Simulation summary

We ran DFT (PBEsol) on a Se_As center in zinc-blende InAs in F-43m, #216 (charge +1) (remark: the host's gap nearly or wholly closes in this functional) and found that its Se–In stretching force constant for the 4 nearest In neighbors is 2.7 eV/Å².